Calculated properties

RPBE on r2SCAN geometries run on Re (rhenium) (space group P63/mmc, hexagonal), V solute (remark: the same calculation in r2SCAN missed its lab check on differences between solutes) finished: equilibrium Ea for diffusion via vacancies, from the ground-state site = 4.45 eV
r2SCAN run on amorphous In-Zn-O with In:Zn = 2:1, O atom (bonded to 1 In and 2 Zn; 3.00 Å from the defect) at interstitial H (charge -1; as H on metal; nearest metals Zn at 1.8 Å, In at 1.9 Å, Zn at 2.3 Å, Zn at 2.9 Å and In at 3.5 Å) (remark: such values missed their lab check; a learned potential made the glass; usually not the lowest form at this charge) finished: ¹⁷O quadrupole coupling constant (C_Q) = -2.76 MHz, asymmetry parameter η of the electric field gradient tensor = 0.51
binary-encounter-Bethe (BEB) theory on G0W0 levels//ωB97X-D3(BJ) run on gaseous B(CF3), name: (trifluoromethyl)boron (remark: not checked against measurements) finished: Maxwellian electron-impact ionization rate coefficient at Te = 2 eV = 8.7e-17 m³/s, Maxwellian electron-impact ionization rate coefficient at Te = 3 eV = 7.6e-16 m³/s, Maxwellian electron-impact ionization rate coefficient at Te = 5 eV = 5.5e-15 m³/s, Maxwellian electron-impact ionization rate coefficient at Te = 10 eV = 3.4e-14 m³/s
HSE06 run on galena (PbS) (space group Fm-3m), Cl on S's site finished: dNN(Cl–Pb) at q = +1 = 3.12 Å, Cl off-site displacement, q = +1 = 0.00 Å
r2SCAN run on amorphous In-Ga oxide (In:Ga = 1:1), O atom (bonded to 2 In and 1 Ga; 3.99 Å from the defect) at interstitial H (charge +1; as a hydroxyl; nearest metals In at 2.4 Å, Ga at 2.4 Å, Ga at 2.5 Å, In at 2.6 Å and In at 3.8 Å) (remark: not checked against measurements; a learned potential made the glass; without the cell's charged background, about 0.2 eV higher per unit of positive charge; with the core hole its sign may differ) finished: O 1s binding energy shift in the initial-state approximation, relative to the O mean in the pristine film = 0.57 eV, change in the atom's initial-state O 1s binding energy on introducing the defect = 0.04 eV
HSE06 on r2SCAN geometries run on amorphous In-Ga-Zn-O (In:Ga:Zn = 1:4:1), H atom (neighbours Ga at 1.59 Å (which has 3 O), Ga at 1.93 Å (5 O); nearest O at 2.46 and 2.58 Å) at an O vacancy holding one H (charge -1; as H on metal; the missing O was bonded to 1 In and 3 Ga; nearest metals Ga at 1.8 Å, Ga at 2.0 Å, In at 2.5 Å, Ga at 2.5 Å and Ga at 3.1 Å) (remark: such values missed their lab check, which had only other elements; a learned potential made the glass; metals trap two of the electrons, and in HSE06 such forms are almost never as stable as charge +1) finished: ²H NMR quadrupolar coupling parameter C_Q = 0.088 MHz, asymmetry parameter η of the electric field gradient tensor = 0.12
PBEsol run on layered hexagonal (held flat) AlN with In on 4.17% of the cation sites and Lu on 4.17% of the cation sites, stress-free, one quasi-random Al44In2Lu2N48 cell (remark: not checked against measurements) finished: E − Ewz = 197.5 meV per formula unit
LAK on r2SCAN geometries run on amorphous In-Ga-Zn-O (In:Ga:Zn = 2:3:1), Ga atom (bonded to 4 O; 3.46 Å from the defect) at interstitial H (charge -1; as a hydroxyl; nearest metals In at 2.3 Å, Ga at 2.5 Å, Ga at 2.6 Å, Ga at 2.7 Å and Zn at 3.0 Å) (remark: such values missed their lab check; a learned potential made the glass; metals trap two of the electrons, and in HSE06 such forms are almost never as stable as charge +1; includes a lasting rearrangement of the glass; the sign means little, as η is near 1) finished: C_Q(⁷¹Ga) = -14.3 MHz
RPBE//rev-vdW-DF2 run on H transfer to the surface (W(CH3)6* → W(CH2)(CH3)5* + H*) on the Si-terminated (112) slab of tetragonal WSi2 with a preadsorbed Cl layer of 6.4 atoms nm⁻², 1.24 nm² cell (remark: the surface itself rearranges; an adsorbed state may be short-lived; only a state on top of the layer, and a chemisorbed one may have been missed; the layer has a lower arrangement that the search missed; the layer rearranges into a higher form than its reference, and a lower one may exist; may include a further rebuilding of the surface; only an estimate, as no saddle converged; the reactant is unbound in this method, so this means little) finished: energy barrier for the surface reaction from the adsorbed initial state = 2.26 eV
ωB97X-D3(BJ) run on transition state of the gas-phase abstraction Ru(CH2CHCHCH2)(PhEt) + NH2 → Ru(cyclo[C(CH2CH2)CHCHCHCHCH])(CH2CHCHCH2) + NH3, doublet path; PhEt: ethylbenzene finished: imaginary frequency ν‡ (absolute value) = 1853 cm^-1, net Hirshfeld charge on the first reactant moiety = 0.09 e, excess of spin-up over spin-down electrons on the first reactant's atoms = 0.49
r2SCAN+rVV10 run on P (phosphorus) (space group Cmce, orthorhombic), black-phosphorus-type structure, axes a < c < b, in tension along [001], other stresses relaxed (remark: on a coarse k-mesh that may miss the band edges) finished: band gap at the r2SCAN+rVV10 ideal strength = 0.00 eV
r2SCAN molecular dynamics run on surface obtained by adding 14.3 N atoms per nm² to bare Mo(110), recoil ejection of N from the surface, kick along the outward normal to the N atom, which has 2 N-Mo bonds to the surface and is outermost, 0.84 nm² cell at 0 K, one trajectory after a recoil of 8.372 eV finished: potential energy gain after 68.85 fs = 6.90 eV
HSE06 ΔSCF on r2SCAN geometries run on amorphous In-Zn-O with In:Zn = 1:1, O atom (of a hydroxyl; neighbours Zn at 2.04 Å (which has 4 O), Zn at 2.12 Å (4 O), In at 2.36 Å (5 O); H at 0.974 Å; 0.97 Å from the defect) at interstitial H (charge -1; as a hydroxyl; nearest metals Zn at 2.3 Å, Zn at 2.5 Å, In at 2.8 Å, Zn at 3.3 Å and In at 3.3 Å) (remark: a learned potential made the glass; it may ionize in a larger cell; metals trap two of the electrons, and in HSE06 such forms are almost never as stable as charge +1; without the cell's charged background, about 0.2 eV higher per unit of positive charge) finished: ΔBE(O 1s) relative to the O mean in the defect-free film = 1.47 eV
HSE06-D3(BJ)//r2SCAN+rVV10 run on BaF2(111), reaction BaI* + F* + HI(g) → BaI2* + HF(g) at a top Ba atom (originally bonded to 7 F), 1.48 nm² cell (remark: not checked against measurements; a state may be metastable) finished: reaction energy ΔE for taking up the ligand = -0.46 eV
HSE06 run on sapphire (alumina), fluorine dopant on an oxygen site, net spin 1 μB at charge 0 and 0 μB at charge -1 (remark: one charge is never the lowest (negative U); it has rearranged away from the named sites; one vibration describes it poorly; from an extrapolated curve; such values missed their lab check) finished: dimensionless Huang–Rhys coupling constant S for the defect relaxing in charge state -1 from its charge 0 geometry = 46
HSE06 ΔSCF on r2SCAN+rVV10 geometries run on α-cristobalite SiO2(101) with 4.9 single silanols per nm², Co atom (in C2CoNO3; bonded to N and 2 C, and to O of the surface) of the adsorbed product of the step Co(CO)3(NO) → Co(CO)2(NO)* + CO, coverage 0.61 per nm² (remark: its lab check passed, but had no case like this; its calibration, in a metal, may not carry over; the product may have lower forms; less sure for a transition metal in a compound) finished: Co 2p3/2 core ionization energy (relative to the vacuum level of the surface with no adsorbate, calibrated using one experimental peak) = 786.26 eV
PBEsol ΔSCF on r2SCAN geometries run on amorphous HfO2 between Ti3AlC(001) electrodes, added O atom (bonded to 1 Al at 1.85 Å, 1 Hf at 2.02 Å and 2 Ti at 2.22 to 2.36 Å; 1.2 Å outside the electrode's outer plane) at interstitial O (1.2 Å outside the electrode's outer plane) in a stack (remark: atoms' shifts narrowly missed their lab check; one small model of the interface; includes a wider rearrangement of the stack; the stack's own moments are left out; the oxide's binding energies are probably too high) finished: O 1s XPS peak position in binding energy (EF = 0, calibrated to one measured peak) = 531.10 eV
HSE06 run on baddeleyite-type hafnium oxide, carbon dopant on an oxygen site neighboring a scandium dopant on a hafnium site, charge +2, spin 1/2, on the O site with 3 Hf at a mean 2.08 Å, about C1 symmetry, nucleus: O with 1 C at 1.37 Å, 1 Hf at 2.17 Å and 1 Sc at 2.24 Å, 1.37 Å from the atom with the most spin finished: ¹⁷O principal hyperfine coupling constant (smallest in magnitude) = 6.37 MHz, ¹⁷O A-tensor eigenvalue of intermediate magnitude = 8.23 MHz, largest-magnitude principal value of the ¹⁷O hyperfine tensor = -57.8 MHz, core-polarisation term of the isotropic ¹⁷O HFCC = 16.8 MHz
r2SCAN-D4//ωB97X-D3(BJ) run on gaseous Rh(PH2)Cl2 (remark: the singlet is spin-contaminated, so the true gap may be twice this) finished: singlet–triplet gap (ES − ET) = 14.1 kJ mol⁻¹
TASK run on interstitial H near the interface of SiO2 on the polar faces of GaN, 1.2 Å into the GaN from interface 1, the Ga face, (0001), of GaN against SiO2, bonded to 1 N at charge +1, bonded to 1 Ga at charge -1 (remark: one site in one model; shallow levels aren't counted; its depth differs with its charge) finished: equilibrium trap charge state with the Fermi level at Ev of GaN = 1 e, stable charge state at the CBM of GaN = -1 e
r2SCAN with semicore states run on amorphous In-Ga-Zn-O (In:Ga:Zn = 10:1:1), O atom (bonded to 4 In at 2.13 to 2.46 Å), defect-free, quenched sample 7 (remark: such values missed their lab check; a learned potential made the glass) finished: ¹⁷O quadrupole coupling constant (C_Q) = -3.82 MHz
PBEsol ΔSCF on r2SCAN+rVV10 geometries run on (111) face of silicon whose topmost atoms each carry a single hydrogen atom, C atom (in C2H2F3O2; bonded to 3 F and C) of reacted CF3COOH (turned into C2H2F3O2 (with H from the slab, on Si)), coverage 0.87 per nm² (remark: other products may be lower) finished: C 1s core ionization energy (relative to the vacuum level of the surface with no adsorbate, calibrated using one experimental peak) = 296.83 eV
rev-vdW-DF2//r2SCAN+rVV10 run on HfF4(100) facet, ligand transfer F* + SiCl3(CH3) → Cl* + SiFCl2(CH3), which hands Cl to a top Hf atom (originally bonded to 6 F), 1.52 nm² cell (remark: r2SCAN+rVV10 missed its lab check on barriers; a more strongly bound state lies off this path) finished: overall activation barrier including product desorption (maximum energy increase from any state to a subsequent one) = 0.80 eV
r2SCAN with semicore states run on amorphous In-Ga-Zn oxide (In:Ga:Zn = 2:1:2), O atom (bonded to 1 In, 2 Ga and 1 Zn at 1.88 to 2.27 Å), defect-free, quenched sample 7 (remark: such values missed their lab check; a learned potential made the glass; the sign means little, as η is near 1) finished: ¹⁷O quadrupole coupling constant (C_Q) = 1.95 MHz